Calculated properties

With DFT (PBEsol), we obtain for Pt at the Ni position (next to 8 Ni and 4 Si) in tetragonal Ni6SiV (space group P4/mmm) (dopant: Pt, 8.33%) (remark: doubtful: the average over energy may be far from the value at the Fermi level itself, and can even change the other way) a density of states within about 0.4 eV of the Fermi energy of 0.848 states/eV per atom.